Calculated properties

1. CH₂NH₂* dissociation into CH₂* and NH₂* on Mo(321): rev-vdW-DF2 (remark: this method missed its lab check) activation barrier relative to the adsorbed reactant 0.73 eV
2. CH₂NH(a) → CH₂N(a) + H(a) on the Ru(10-15) facet: r2SCAN+rVV10//rev-vdW-DF2 (remark: the same calculation in rev-vdW-DF2 missed its lab check) activation barrier relative to the adsorbed reactant 1.18 eV, transition-state energy relative to the gas-phase reactant -1.42 eV